- diamond cubic silicon in Fd-3m, No. 227, substitutional Te next to substitutional Te, defect charge +1, electron spin 1/2, point symmetry close to C_3v: HSE06 (remark: probably depends on the cell's size) combined contribution of all silicon atoms to the net spin magnetisation 0.96 electrons, combined contribution of all tellurium atoms to the net spin magnetisation 0.04 electrons